Simulation summary

We ran r2SCAN+rVV10 on the etch step *HfCl2 + *O + HF(g) + HF(g) → *HfCl2-F + *O-H + HF(g), where F is shared with Hf (HF splitting its H-F bond over HfCl2 and O, with a second HF as the proton's relay) on chlorinated m-HfO₂(1̄11), terminal Cl 2.3 nm⁻², bridging Cl 6.9 nm⁻² (at a site where one Hf atom starts bonded to O at 1.98, O at 2.03, O at 2.06, O at 2.17, O at 2.31, Cl at 2.42, Cl at 2.73 Å, 1.31 nm² cell) (remark: includes the strain of a crowded layer) and found that its Hf-F distance at the transition state (a bond that the reaction forms) is 2.41 Å, its F-H distance at the transition state (a bond that the reaction forms) is 1.16 Å, its O-H distance at the transition state (a bond that the reaction forms) is 1.28 Å, its F-H distance at the transition state (a bond that the reaction breaks, shorter of two) is 1.11 Å, its F-H distance at the transition state (a bond that the reaction breaks, longer of two) is 1.14 Å and its lower bound on the transition state's imaginary frequency is 831 cm-1.